Relaxed structures from a DFT study of a Si vacancy near the interface of Si2N2O on Si(001)

They can include metastable forms and reference structures, such as a clean host or a free molecule. Learned potentials proposed many of the starting structures, and made any amorphous part.

A periodic cell (H8N50O25Si160, charge +2), relaxed in HSE06:
243
Lattice="11.5491 0 0 0 11.5491 0 -0.0578 0.2343 28.0609" pbc="T T T"
O 7.341 7.486 0.083
N 11.336 0.215 0.163
N 3.52 3.31 0.379
Si 9.515 3.9 0.727
Si 6.563 11.494 0.68
Si 1.388 0.321 0.891
Si 5.114 3.683 0.947
Si 5.89 7.627 0.86
Si 1.371 7.747 0.901
Si 9.715 0.094 0.977
Si 10.483 7.794 1.016
Si 2.094 4.006 1.144
Si 1.906 9.793 2.037
Si 5.845 1.811 2.148
Si 9.639 5.854 2.104
Si 5.978 9.644 2.1
Si 5.604 5.705 2.204
Si 9.547 2.054 2.263
Si 9.771 9.674 2.26
Si 1.69 2.073 2.419
Si 1.94 5.968 2.369
Si 3.91 9.755 3.377
Si 3.823 1.915 3.505
Si 7.663 5.804 3.477
Si 7.661 1.997 3.633
Si 11.494 5.769 3.61
Si 7.802 9.615 3.579
Si 0.11 9.741 3.62
Si 3.842 5.925 3.704
Si 11.381 2.038 3.755
Si 3.851 3.88 4.895
Si 7.706 7.702 4.931
Si 0.003 7.762 4.923
Si 3.883 7.898 4.922
Si 3.849 11.587 4.894
Si 7.728 11.574 4.933
Si 11.535 0.069 5.018
Si 7.707 3.943 4.961
Si 11.499 3.943 5.065
Si 1.946 0.067 6.301
Si 5.778 0.051 6.267
Si 1.94 3.909 6.299
Si 5.752 3.94 6.292
Si 1.941 7.789 6.28
Si 5.786 7.8 6.308
Si 9.633 7.75 6.315
Si 9.603 3.956 6.405
Si 9.615 11.585 6.357
Si 5.784 1.989 7.633
Si 1.952 5.848 7.645
Si 1.929 1.99 7.659
Si 9.605 1.978 7.699
Si 5.752 5.858 7.67
Si 1.922 9.7 7.665
Si 5.793 9.717 7.677
Si 9.614 9.666 7.712
Si 9.656 5.881 7.759
Si 0.015 2.022 9.036
Si 3.841 2.043 8.998
Si 7.677 1.987 9.043
Si 3.824 5.846 9.047
Si 7.684 5.828 9.036
Si 3.85 9.695 9.021
Si 0.089 5.901 9.101
Si 0.026 9.681 9.053
Si 7.691 9.707 9.068
Si 3.874 0.103 10.359
Si 7.681 0.091 10.433
Si 0.002 3.933 10.419
Si 3.836 3.919 10.421
Si 7.674 3.896 10.417
Si 7.723 7.75 10.361
Si 3.864 7.779 10.396
Si 11.507 11.606 10.411
Si 0.165 7.844 10.53
Si 1.928 0.396 11.61
Si 5.798 7.713 11.688
Si 9.671 7.723 11.678
Si 5.734 0.13 11.78
Si 1.909 3.934 11.791
Si 5.746 3.886 11.792
Si 9.615 3.888 11.773
Si 9.609 11.632 11.805
Si 2.137 7.961 11.995
Si 5.517 9.658 12.923
Si 9.434 9.61 12.995
Si 5.756 5.82 13.111
Si 9.575 5.846 13.074
Si 5.705 2.016 13.242
Si 9.633 1.988 13.195
Si 1.984 5.89 13.158
Si 1.885 2.035 13.299
Si 3.437 9.479 13.993
Si 7.443 9.582 14.184
Si 11.512 5.857 14.373
Si 7.701 1.975 14.525
Si 3.883 5.732 14.54
Si 7.672 5.793 14.472
Si 3.784 1.934 14.695
Si 11.495 1.995 14.685
Si 10.774 9.643 14.903
Si 3.743 7.789 15.637
Si 7.59 11.408 15.573
Si 7.482 7.788 15.692
Si 3.63 11.284 15.699
Si 0.079 7.741 15.758
Si 7.81 3.923 15.903
Si 0.048 4.105 15.873
Si 3.825 3.938 16.099
Si 11.381 11.561 16.071
Si 9.408 8.625 16.691
Si 5.729 10.719 16.825
Si 5.586 8.219 17.036
Si 1.934 7.821 17.141
Si 5.903 3.669 17.241
Si 9.751 4.52 17.24
Si 9.306 11.326 17.173
Si 1.846 4.605 17.348
Si 1.808 11.065 17.266
O 9.162 1.216 17.97
N 1.766 6.261 18.047
N 1.911 9.412 17.986
N 9.068 9.765 18.024
Si 9.906 6.743 18.241
N 6.071 2.217 18.279
H 9.978 3.662 18.419
O 5.272 7.261 18.368
O 1.506 3.473 18.491
N 1.975 0.638 18.581
N 6.29 4.714 18.616
Si 6.122 0.516 18.716
N 8.365 7.306 18.807
Si 1.732 2.182 19.433
Si 5.461 5.991 19.405
Si 8.313 8.93 19.424
Si 8.796 1.529 19.505
Si 6.615 3.296 19.53
H 7.953 6.668 19.483
N 11.066 7.116 19.498
N 4.861 11.198 19.592
Si 3.327 0.329 19.719
Si 1.139 6.552 19.677
Si 1.665 9.447 19.701
N 7.477 0.492 19.852
O 6.815 9.397 19.879
N 3.37 2.035 19.977
N 8.208 3.067 20.004
N 4.084 5.143 19.999
O 0.089 9.674 20.031
N 2.116 7.902 20.337
O 10.099 1.192 20.401
N 2.533 10.619 20.608
Si 4.094 3.413 20.669
O 6.307 6.508 20.747
Si 10.846 8.408 20.677
Si 5.523 10.004 20.744
N 1.302 5.319 20.789
N 0.792 2.477 20.922
O 5.684 3.147 20.857
N 9.222 8.776 20.883
Si 2.97 5.473 21.248
N 4.742 8.575 21.411
Si 7.494 0.325 21.578
Si 10.828 2.054 21.577
Si 8.423 3.268 21.723
O 10.038 3.484 21.786
Si 1.311 3.89 21.788
Si 3.095 8.125 21.808
N 3.024 3.877 21.864
N 6.03 11.125 21.982
Si 5.93 7.431 22.072
O 11.489 8.122 22.137
H 7.687 4.424 22.209
Si 2.433 10.771 22.288
N 8.722 10.963 22.303
Si 8.696 9.28 22.449
N 8.043 1.747 22.475
N 3.061 6.578 22.513
N 7.183 8.462 22.702
O 3.627 11.716 22.723
O 1.088 11.426 22.831
N 2.595 9.247 22.979
Si 5.143 0.317 23.227
N 10.753 1.399 23.189
Si 9.145 0.693 23.392
N 5.168 2.028 23.382
H 6.045 2.525 23.446
N 0.791 4.24 23.433
N 5.396 6.368 23.433
H 6.805 8.791 23.589
Si 11.097 8.044 23.72
Si 0.817 1.083 23.88
O 7.951 6.055 23.866
N 9.749 9.12 23.877
N 2.198 2.127 23.955
Si 3.787 5.965 23.983
N 10.526 6.48 23.953
Si 3.869 2.596 24.303
N 3.495 4.309 24.425
Si 11.309 5.081 24.427
Si 6.53 5.971 24.608
Si 2.188 9.337 24.638
Si 1.889 3.683 24.675
Si 9.203 5.927 24.837
N 0.883 8.182 24.813
N 5.42 11.352 24.823
H 1.747 10.668 24.932
N 8.537 11.559 24.89
N 9.87 4.341 25.03
H 5.222 10.411 25.132
O 6.557 4.488 25.259
Si 9.224 10.025 25.257
O 0.567 0.707 25.438
N 3.22 6.783 25.397
O 6.428 7.138 25.746
O 3.441 9.291 25.739
N 0.702 5.493 25.853
Si 1.52 6.961 25.855
N 4.135 2.072 25.968
Si 5.432 0.978 26.072
N 6.88 1.954 26.134
O 8.104 9.179 26.085
O 8.897 6.667 26.249
N 9.805 1.728 26.322
N 1.652 3.224 26.342
O 10.425 10.48 26.264
Si 8.27 0.973 26.36
Si 10.985 0.465 26.534
Si 9.772 3.42 26.458
Si 6.892 3.617 26.612
Si 7.694 7.707 26.589
Si 3.545 7.937 26.648
Si 2.956 2.42 27.152
Si 0.814 4.401 27.257
N 8.387 3.865 27.385
N 1.978 7.652 27.379
O 5.464 11.684 27.475
O 5.807 4.203 27.614
N 10.803 3.975 27.702
O 4.694 8.005 27.748
H 10.009 8.157 27.669
O 2.417 1.005 27.799
N 8.156 0.288 28.004

A periodic cell (H8N50O25Si160, charge +1, net moment 1 μB), relaxed in HSE06:
243
Lattice="11.5491 0 0 0 11.5491 0 -0.0578 0.2343 28.0609" pbc="T T T"
O 7.332 7.484 0.092
N 11.318 0.215 0.168
N 3.5 3.306 0.379
Si 9.499 3.897 0.735
Si 6.54 11.485 0.672
Si 1.371 0.315 0.894
Si 5.877 7.618 0.869
Si 1.35 7.738 0.915
Si 9.696 0.085 0.981
Si 5.093 3.675 0.953
Si 10.459 7.778 1.038
Si 2.074 3.997 1.151
Si 1.878 9.784 2.047
Si 5.81 1.789 2.138
Si 9.609 5.837 2.13
Si 5.951 9.636 2.102
Si 5.577 5.694 2.21
Si 9.523 2.041 2.266
Si 9.743 9.664 2.269
Si 1.665 2.061 2.423
Si 1.912 5.954 2.381
Si 3.882 9.738 3.386
Si 3.795 1.89 3.505
Si 7.621 5.776 3.5
Si 7.623 1.964 3.62
Si 11.47 5.746 3.63
Si 7.767 9.598 3.587
Si 0.08 9.726 3.632
Si 3.813 5.905 3.713
Si 11.355 2.017 3.76
Si 3.816 3.852 4.893
Si 7.659 7.687 4.943
Si 11.517 7.743 4.936
Si 3.846 7.879 4.93
Si 3.809 11.568 4.905
Si 7.681 11.556 4.941
Si 11.501 0.05 5.032
Si 7.646 3.889 4.961
Si 11.469 3.913 5.082
Si 1.92 3.858 6.31
Si 5.697 3.874 6.313
Si 9.588 7.729 6.32
Si 1.906 7.765 6.293
Si 5.737 7.78 6.33
Si 1.91 11.592 6.322
Si 5.73 11.58 6.285
Si 9.541 3.898 6.383
Si 9.568 11.568 6.357
Si 1.931 5.805 7.632
Si 5.679 1.935 7.698
Si 9.569 1.949 7.714
Si 1.9 1.954 7.698
Si 5.722 5.811 7.658
Si 9.585 5.822 7.716
Si 1.874 9.674 7.686
Si 5.722 9.705 7.702
Si 9.56 9.654 7.713
Si 7.622 1.989 9.03
Si 0.016 5.784 9.012
Si 3.811 5.76 9.036
Si 7.642 5.817 9.042
Si 3.748 1.888 9.141
Si 11.527 1.953 9.058
Si 3.785 9.68 9.076
Si 7.63 9.709 9.069
Si 11.511 9.674 9.057
Si 3.844 7.711 10.349
Si 7.58 0.11 10.414
Si -0.019 3.878 10.417
Si 3.795 3.852 10.446
Si 7.648 3.888 10.424
Si 0.028 7.718 10.362
Si 7.657 7.755 10.366
Si 11.485 11.591 10.452
Si 3.64 11.509 10.6
Si 9.626 7.738 11.644
Si 9.529 0.122 11.73
Si 1.964 7.653 11.705
Si 5.742 7.697 11.718
Si 5.661 0.129 11.803
Si 1.877 3.837 11.823
Si 5.723 3.869 11.8
Si 9.598 3.896 11.773
Si 1.643 11.453 12.13
Si 9.712 9.683 12.927
Si 5.773 9.671 12.963
Si 1.93 5.811 13.131
Si 5.766 5.802 13.126
Si 9.589 5.872 13.055
Si 9.635 1.994 13.189
Si 1.825 1.971 13.317
Si 5.696 2.015 13.274
Si 0.258 10.072 14.015
Si 7.763 9.554 14.222
Si 11.509 6.06 14.376
Si 7.711 1.969 14.534
Si 3.865 5.769 14.5
Si 7.7 5.792 14.468
Si 4.026 9.689 14.498
Si 3.76 2.023 14.708
Si 11.48 2.122 14.725
Si 0.108 8.173 15.488
Si 7.644 11.393 15.583
Si 3.796 7.746 15.738
Si 7.666 7.766 15.729
Si 7.819 3.918 15.907
Si -0.015 4.269 15.855
Si 3.723 11.499 15.909
Si 11.443 11.542 15.875
Si 3.8 4.015 16.104
Si 9.665 8.322 16.832
Si 5.82 10.672 16.847
Si 5.703 8.161 17.047
Si 1.856 7.902 17.07
Si 9.373 11.175 17.13
Si 5.897 3.684 17.224
Si 9.727 4.483 17.312
Si 1.787 4.672 17.325
Si 1.779 11.124 17.274
O 9.325 1.048 17.981
N 1.67 6.343 18.004
N 1.889 9.467 17.976
N 9.158 9.647 18.002
N 6.089 2.204 18.239
H 10.066 3.443 18.302
Si 9.834 6.656 18.398
O 5.35 7.259 18.403
O 1.496 3.519 18.473
N 1.926 0.674 18.607
N 6.313 4.696 18.618
Si 6.148 0.515 18.704
N 8.303 7.233 18.972
Si 1.728 2.229 19.419
Si 5.511 5.979 19.419
Si 8.332 8.903 19.431
Si 8.862 1.474 19.468
Si 6.647 3.264 19.496
N 11.037 7.075 19.624
N 4.862 11.222 19.57
Si 3.319 0.358 19.706
Si 1.128 6.581 19.678
Si 1.668 9.469 19.692
N 7.505 0.488 19.834
H 7.92 6.711 19.755
N 3.374 2.066 19.948
N 8.248 3.024 19.95
O 6.834 9.418 19.877
N 4.117 5.146 19.991
O 0.096 9.673 20.042
N 2.125 7.924 20.329
O 10.128 1.18 20.429
N 2.543 10.638 20.605
Si 4.121 3.424 20.655
Si 10.853 8.417 20.714
Si 5.53 10.023 20.725
O 5.711 3.119 20.826
N 1.349 5.328 20.767
O 6.303 6.491 20.799
N 0.807 2.508 20.925
N 9.233 8.814 20.907
Si 3.004 5.486 21.235
N 4.749 8.596 21.407
Si 7.502 0.346 21.564
Si 10.847 2.075 21.582
Si 8.438 3.269 21.668
O 10.046 3.5 21.771
Si 1.341 3.915 21.784
Si 3.099 8.144 21.798
N 3.059 3.891 21.864
N 6.03 11.155 21.96
H 7.693 4.44 22.109
Si 5.924 7.451 22.09
O -0.038 8.177 22.178
Si 2.434 10.788 22.284
N 8.714 10.985 22.318
N 8.045 1.772 22.462
N 3.074 6.595 22.503
Si 8.691 9.303 22.459
O 3.624 0.191 22.719
N 7.18 8.479 22.719
O 1.089 11.441 22.834
N 2.605 9.264 22.982
Si 5.144 0.338 23.212
N 10.754 1.424 23.198
Si 9.14 0.72 23.393
N 5.166 2.048 23.385
H 6.04 2.552 23.432
N 0.801 4.271 23.427
N 5.389 6.391 23.452
H 6.806 8.805 23.61
Si 11.09 8.071 23.743
Si 0.813 1.096 23.886
O 7.943 6.049 23.869
N 9.734 9.136 23.895
N 2.189 2.146 23.957
Si 3.78 5.982 23.984
N 10.522 6.501 23.957
Si 3.862 2.611 24.302
N 3.49 4.325 24.435
Si 11.308 5.099 24.422
Si 6.524 5.98 24.617
Si 2.19 9.351 24.64
Si 1.883 3.702 24.679
Si 9.199 5.939 24.837
N 0.877 8.206 24.833
N 5.418 11.365 24.806
H 1.757 10.686 24.929
N 8.529 11.581 24.893
N 9.871 4.355 25.03
H 5.222 10.422 25.111
O 6.54 4.497 25.268
Si 9.207 10.044 25.266
O 0.557 0.714 25.442
N 3.206 6.8 25.397
O 6.428 7.147 25.754
O 3.433 9.303 25.754
N 0.697 5.503 25.855
Si 1.51 6.974 25.864
N 4.12 2.073 25.967
Si 5.421 0.982 26.064
N 6.866 1.962 26.141
O 8.089 9.196 26.1
O 8.894 6.684 26.247
N 9.794 1.742 26.33
N 1.637 3.231 26.342
O 10.409 10.493 26.272
Si 8.258 0.985 26.367
Si 10.973 0.476 26.539
Si 9.761 3.436 26.459
Si 6.877 3.624 26.619
Si 7.69 7.719 26.599
Si 3.533 7.945 26.657
Si 2.938 2.419 27.152
Si 0.801 4.408 27.262
N 8.374 3.877 27.383
N 1.97 7.652 27.392
O 5.452 11.672 27.457
O 5.791 4.203 27.623
N 10.788 3.99 27.706
O 4.688 8 27.749
H 9.988 8.137 27.689
O 2.396 1.003 27.797
N 8.139 0.287 28.003

A periodic cell (H8N50O25Si160), relaxed in HSE06:
243
Lattice="11.5491 0 0 0 11.5491 0 -0.0578 0.2343 28.0609" pbc="T T T"
O 7.328 7.488 0.086
N 11.325 0.219 0.167
N 3.508 3.311 0.378
Si 9.507 3.903 0.742
Si 6.547 11.499 0.683
Si 1.378 0.322 0.898
Si 5.877 7.627 0.868
Si 1.357 7.744 0.913
Si 9.703 0.094 0.987
Si 5.099 3.681 0.963
Si 10.465 7.787 1.044
Si 2.081 4.003 1.149
Si 9.617 5.846 2.139
Si 5.96 9.646 2.109
Si 1.887 9.792 2.051
Si 5.826 1.807 2.164
Si 5.583 5.707 2.218
Si 9.534 2.05 2.278
Si 9.753 9.675 2.279
Si 1.675 2.07 2.429
Si 1.919 5.963 2.382
Si 3.891 9.753 3.396
Si 3.804 1.91 3.524
Si 7.63 5.795 3.513
Si 11.481 5.761 3.639
Si 7.778 9.614 3.6
Si 0.092 9.738 3.641
Si 7.644 1.988 3.651
Si 3.818 5.923 3.721
Si 11.37 2.031 3.772
Si 3.825 3.878 4.913
Si 3.855 7.895 4.944
Si 3.82 11.582 4.92
Si 11.517 0.063 5.045
Si 7.669 3.925 4.996
Si 7.675 7.704 4.963
Si 11.533 7.759 4.951
Si 7.698 11.569 4.964
Si 11.486 3.929 5.094
Si 1.923 0.058 6.341
Si 1.929 3.887 6.335
Si 5.706 3.9 6.335
Si 1.92 7.788 6.316
Si 5.748 7.798 6.345
Si 9.61 7.752 6.343
Si 5.742 11.593 6.304
Si 9.577 3.948 6.421
Si 9.592 11.583 6.382
Si 1.903 1.976 7.71
Si 5.676 1.953 7.712
Si 9.57 1.98 7.722
Si 1.951 5.835 7.667
Si 5.739 5.837 7.687
Si 1.893 9.693 7.716
Si 5.731 9.717 7.725
Si 9.595 9.668 7.747
Si 9.657 5.875 7.778
Si 7.618 1.998 9.04
Si 7.681 5.827 9.048
Si 11.522 2.013 9.059
Si 3.827 5.785 9.071
Si 0.094 5.906 9.128
Si -0.003 9.706 9.113
Si 3.8 9.683 9.113
Si 7.65 9.717 9.08
Si 3.744 1.894 9.159
Si 7.549 0.115 10.423
Si 11.455 0.109 10.446
Si -0.004 3.932 10.431
Si 7.657 3.898 10.433
Si 3.892 7.717 10.405
Si 7.743 7.756 10.364
Si 3.806 3.86 10.456
Si 0.216 7.849 10.562
Si 3.603 11.518 10.627
Si 9.496 0.145 11.724
Si 5.832 7.679 11.699
Si 9.699 7.778 11.67
Si 1.888 3.891 11.831
Si 5.731 3.852 11.812
Si 9.607 3.921 11.78
Si 5.632 11.626 11.82
Si 2.235 7.915 12.053
Si 1.563 11.514 12.134
Si 5.689 9.604 12.984
Si 9.64 9.72 12.951
Si 5.777 5.787 13.129
Si 9.608 5.895 13.063
Si 9.617 2.012 13.188
Si 1.988 5.849 13.158
Si 1.803 2.018 13.308
Si 5.673 1.98 13.268
Si 3.578 9.36 14.02
Si 0.176 10.135 14.009
Si 7.677 9.554 14.214
Si -0.014 6.08 14.372
Si 7.692 1.958 14.527
Si 3.891 5.692 14.544
Si 7.71 5.792 14.468
Si 3.727 1.908 14.692
Si 11.46 2.137 14.725
Si 0.107 8.202 15.471
Si 7.6 11.386 15.581
Si 3.799 7.722 15.69
Si 7.655 7.767 15.727
Si 3.637 11.243 15.671
Si -0.023 4.281 15.845
Si 7.812 3.91 15.898
Si 11.403 11.558 15.889
Si 3.79 3.911 16.099
Si 9.657 8.326 16.817
Si 5.738 10.665 16.791
Si 1.868 7.878 17.038
Si 5.679 8.163 17.012
Si 9.337 11.176 17.115
Si 5.887 3.653 17.21
Si 1.783 11.087 17.211
Si 9.719 4.481 17.303
Si 1.786 4.649 17.308
O 9.298 1.053 17.968
N 1.667 6.321 17.99
N 1.887 9.442 17.96
N 9.145 9.646 17.999
N 6.084 2.181 18.236
H 10.066 3.448 18.299
Si 9.827 6.656 18.378
O 5.33 7.247 18.377
N 1.964 0.656 18.545
O 1.479 3.503 18.465
N 6.292 4.675 18.607
Si 6.13 0.481 18.667
N 8.299 7.225 18.966
Si 1.727 2.202 19.386
Si 5.494 5.971 19.392
Si 8.324 8.896 19.417
Si 8.839 1.462 19.455
Si 6.629 3.247 19.487
N 11.032 7.065 19.612
N 4.856 11.202 19.57
Si 3.318 0.338 19.676
Si 1.121 6.566 19.656
H 7.918 6.7 19.748
Si 1.663 9.455 19.667
N 7.489 0.466 19.82
N 3.364 2.047 19.94
N 8.23 3.011 19.944
O 6.827 9.4 19.883
N 4.103 5.135 19.981
O 0.094 9.663 20.034
N 2.118 7.91 20.319
O 10.108 1.165 20.419
Si 4.106 3.411 20.638
N 2.527 10.634 20.588
Si 10.849 8.406 20.699
Si 5.522 10.011 20.717
O 5.695 3.107 20.821
N 1.337 5.318 20.758
O 6.284 6.48 20.781
N 0.8 2.485 20.904
N 9.23 8.806 20.897
Si 2.992 5.473 21.225
N 4.74 8.587 21.404
Si 7.491 0.331 21.549
Si 10.839 2.058 21.563
Si 8.429 3.257 21.655
O 10.039 3.485 21.759
Si 1.329 3.898 21.762
Si 3.088 8.131 21.784
N 3.046 3.877 21.853
N 6.023 11.139 21.96
H 7.691 4.427 22.108
Si 5.917 7.439 22.072
O -0.047 8.167 22.169
Si 2.427 10.778 22.266
N 8.702 10.974 22.315
Si 8.686 9.291 22.447
N 8.034 1.76 22.452
N 3.068 6.582 22.495
N 7.179 8.46 22.71
O 3.618 11.715 22.731
O 1.084 11.432 22.825
N 2.59 9.252 22.965
Si 5.141 0.322 23.211
N 10.747 1.413 23.185
Si 9.131 0.713 23.381
N 5.161 2.033 23.381
H 6.032 2.543 23.401
N 0.793 4.257 23.418
N 5.387 6.382 23.445
H 6.806 8.778 23.603
Si 11.087 8.065 23.733
Si 0.806 1.086 23.874
O 7.943 6.041 23.869
N 9.73 9.131 23.89
N 2.187 2.133 23.954
Si 3.776 5.974 23.973
N 10.52 6.495 23.954
Si 3.859 2.602 24.294
N 3.487 4.316 24.424
Si 11.308 5.091 24.416
Si 6.522 5.979 24.612
Si 2.188 9.344 24.624
Si 1.88 3.69 24.667
Si 9.2 5.935 24.837
N 0.875 8.2 24.825
N 5.422 11.363 24.812
H 1.757 10.678 24.92
N 8.531 11.581 24.892
N 9.871 4.352 25.032
H 5.229 10.421 25.121
O 6.538 4.502 25.277
Si 9.208 10.044 25.26
O 0.553 0.709 25.434
N 3.207 6.791 25.393
O 6.428 7.152 25.745
O 3.434 9.295 25.737
N 0.694 5.503 25.851
Si 1.51 6.972 25.857
N 4.123 2.075 25.964
Si 5.426 0.987 26.064
N 6.872 1.967 26.14
O 8.09 9.198 26.097
O 8.893 6.685 26.245
N 9.798 1.742 26.332
N 1.641 3.232 26.337
O 10.408 10.492 26.271
Si 8.263 0.987 26.366
Si 10.975 0.475 26.538
Si 9.765 3.436 26.463
Si 6.882 3.627 26.624
Si 7.689 7.721 26.594
Si 3.534 7.942 26.648
Si 2.944 2.425 27.15
Si 0.807 4.409 27.258
N 8.38 3.879 27.389
N 1.97 7.653 27.385
O 5.457 11.69 27.467
O 5.8 4.202 27.633
N 10.794 3.991 27.709
O 4.687 8.005 27.745
H 9.986 8.146 27.696
O 2.4 1.01 27.798
N 8.145 0.296 28.008

A periodic cell (H8N50O25Si160, charge -1, net moment 1 μB), relaxed in HSE06:
243
Lattice="11.5491 0 0 0 11.5491 0 -0.0578 0.2343 28.0609" pbc="T T T"
O 7.33 7.487 0.09
N 11.322 0.212 0.167
N 3.504 3.309 0.378
Si 9.505 3.894 0.745
Si 6.541 11.489 0.682
Si 1.375 0.315 0.899
Si 5.875 7.621 0.871
Si 1.353 7.738 0.918
Si 9.7 0.083 0.986
Si 5.096 3.674 0.963
Si 10.461 7.777 1.046
Si 2.076 3.995 1.154
Si 9.611 5.835 2.14
Si 5.952 9.637 2.109
Si 1.88 9.784 2.055
Si 5.813 1.791 2.153
Si 5.576 5.698 2.217
Si 9.526 2.038 2.275
Si 9.745 9.665 2.278
Si 1.667 2.06 2.429
Si 1.912 5.953 2.385
Si 3.882 9.739 3.399
Si 3.796 1.892 3.52
Si 7.621 5.777 3.512
Si 7.628 1.965 3.637
Si 11.472 5.746 3.642
Si 7.768 9.599 3.599
Si 0.082 9.726 3.643
Si 3.812 5.908 3.722
Si 11.359 2.016 3.771
Si 3.813 3.857 4.909
Si 3.844 7.879 4.946
Si 3.807 11.568 4.922
Si 11.503 0.05 5.047
Si 7.646 3.893 4.979
Si 7.66 7.688 4.959
Si 11.52 7.745 4.953
Si 7.682 11.554 4.96
Si 11.47 3.912 5.095
Si 1.918 3.861 6.33
Si 5.694 3.877 6.331
Si 9.59 7.73 6.339
Si 1.906 7.768 6.316
Si 5.736 7.78 6.346
Si 1.91 11.588 6.343
Si 5.728 11.576 6.306
Si 9.543 3.908 6.402
Si 9.572 11.565 6.379
Si 5.665 1.935 7.717
Si 1.896 1.955 7.716
Si 9.563 1.954 7.729
Si 1.93 5.807 7.657
Si 5.715 5.812 7.68
Si 9.602 5.829 7.745
Si 1.874 9.674 7.717
Si 5.713 9.7 7.727
Si 9.571 9.651 7.74
Si 7.61 1.986 9.046
Si 11.518 1.963 9.072
Si 0.028 5.83 9.061
Si 3.808 5.773 9.064
Si 7.646 5.821 9.053
Si 3.782 9.657 9.114
Si 7.631 9.705 9.083
Si 11.517 9.665 9.101
Si 3.737 1.871 9.17
Si 7.553 0.105 10.431
Si -0.011 3.895 10.426
Si 7.643 3.89 10.437
Si 3.801 7.694 10.409
Si 7.671 7.752 10.383
Si 3.791 3.848 10.454
Si 0.129 7.739 10.46
Si 11.479 11.606 10.467
Si 3.607 11.489 10.638
Si 9.656 7.762 11.646
Si 9.509 0.127 11.726
Si 5.745 7.709 11.715
Si 1.88 3.867 11.844
Si 5.716 3.862 11.816
Si 9.601 3.912 11.777
Si 5.639 11.624 11.83
Si 2.036 7.915 11.932
Si 1.596 11.434 12.176
Si 9.671 9.701 12.949
Si 5.68 9.629 13.035
Si 5.753 5.808 13.126
Si 1.957 5.871 13.098
Si 9.592 5.892 13.059
Si 9.628 2.003 13.184
Si 1.824 1.98 13.309
Si 5.676 1.991 13.27
Si 0.229 10.104 13.981
Si 3.593 9.578 14.123
Si 7.701 9.557 14.196
Si -0.017 6.073 14.358
Si 7.703 1.962 14.521
Si 3.857 5.777 14.52
Si 7.694 5.806 14.462
Si 3.746 1.951 14.718
Si 11.478 2.126 14.719
Si 0.123 8.196 15.461
Si 7.639 11.391 15.573
Si 3.807 7.817 15.671
Si 7.655 7.782 15.724
Si -0.011 4.278 15.836
Si 3.74 11.336 15.783
Si 7.815 3.92 15.889
Si 11.442 11.543 15.873
Si 3.803 3.981 16.08
Si 9.668 8.332 16.804
Si 5.806 10.69 16.832
Si 1.887 7.901 17.03
Si 5.681 8.184 17.02
Si 9.374 11.183 17.109
Si 5.896 3.673 17.211
Si 1.823 11.117 17.218
Si 9.729 4.49 17.29
Si 1.799 4.665 17.301
O 9.315 1.054 17.979
N 1.683 6.337 17.988
N 1.899 9.463 17.963
N 9.162 9.653 17.998
N 6.096 2.199 18.246
H 10.059 3.46 18.297
Si 9.838 6.667 18.368
O 5.348 7.265 18.394
O 1.499 3.522 18.47
N 1.96 0.673 18.573
N 6.311 4.692 18.613
Si 6.161 0.495 18.679
N 8.313 7.234 18.972
Si 1.741 2.221 19.391
Si 5.513 5.986 19.395
Si 8.339 8.907 19.41
Si 8.857 1.473 19.461
Si 6.644 3.263 19.491
Si 1.135 6.58 19.647
N 11.044 7.077 19.608
N 4.873 11.225 19.583
Si 3.331 0.356 19.682
Si 1.677 9.47 19.665
N 7.509 0.485 19.842
H 7.943 6.71 19.759
O 6.845 9.413 19.896
N 3.377 2.064 19.951
N 8.245 3.024 19.955
N 4.12 5.151 19.986
O 0.111 9.675 20.049
N 2.132 7.923 20.319
O 10.124 1.182 20.432
Si 4.122 3.429 20.642
N 2.546 10.642 20.593
Si 10.862 8.413 20.697
Si 5.536 10.026 20.718
O 5.711 3.128 20.83
N 1.349 5.335 20.759
O 6.298 6.489 20.793
N 0.811 2.506 20.914
N 9.244 8.817 20.897
Si 3.004 5.49 21.222
N 4.753 8.602 21.412
Si 7.505 0.345 21.56
Si 10.853 2.076 21.572
Si 8.439 3.266 21.664
O 10.048 3.499 21.777
Si 1.343 3.919 21.762
Si 3.099 8.144 21.782
N 3.059 3.896 21.858
N 6.038 11.148 21.97
H 7.699 4.435 22.118
Si 5.928 7.453 22.075
O -0.039 8.163 22.17
Si 2.436 10.786 22.268
N 8.717 10.985 22.322
Si 8.698 9.3 22.444
N 8.046 1.772 22.469
N 3.077 6.596 22.497
N 7.193 8.467 22.717
O 3.626 11.72 22.744
O 1.094 11.44 22.83
N 2.595 9.26 22.969
Si 5.151 0.327 23.215
N 10.759 1.424 23.194
Si 9.143 0.721 23.388
N 5.172 2.037 23.391
H 6.041 2.55 23.392
N 0.806 4.271 23.422
N 5.393 6.391 23.451
H 6.822 8.789 23.61
Si 11.092 8.065 23.731
Si 0.815 1.094 23.878
O 7.947 6.042 23.874
N 9.739 9.134 23.89
N 2.196 2.14 23.957
Si 3.782 5.982 23.973
N 10.523 6.496 23.959
Si 3.868 2.608 24.298
N 3.496 4.323 24.431
Si 11.313 5.095 24.421
Si 6.525 5.981 24.615
Si 2.189 9.346 24.625
Si 1.889 3.697 24.668
Si 9.204 5.934 24.84
N 0.879 8.199 24.826
N 5.427 11.362 24.816
H 1.751 10.676 24.927
N 8.536 11.58 24.895
N 9.876 4.351 25.034
H 5.22 10.423 25.122
O 6.54 4.502 25.277
Si 9.214 10.043 25.259
O 0.559 0.715 25.439
N 3.208 6.793 25.395
O 3.435 9.297 25.74
O 6.434 7.15 25.751
N 0.691 5.508 25.861
Si 1.511 6.973 25.861
N 4.124 2.075 25.968
Si 5.426 0.985 26.066
N 6.872 1.964 26.143
O 8.099 9.194 26.098
N 9.797 1.74 26.334
N 1.642 3.237 26.336
O 8.896 6.68 26.25
O 10.417 10.49 26.267
Si 8.263 0.982 26.369
Si 10.978 0.475 26.539
Si 9.766 3.433 26.464
Si 6.882 3.624 26.624
Si 7.694 7.719 26.599
Si 3.533 7.943 26.651
Si 2.941 2.424 27.151
Si 0.806 4.409 27.262
N 8.38 3.877 27.387
N 1.971 7.655 27.389
O 5.454 11.68 27.463
O 5.798 4.198 27.632
N 10.794 3.986 27.71
O 4.69 8.003 27.742
H 9.986 8.138 27.697
O 2.394 1.008 27.795
N 8.141 0.287 28.005
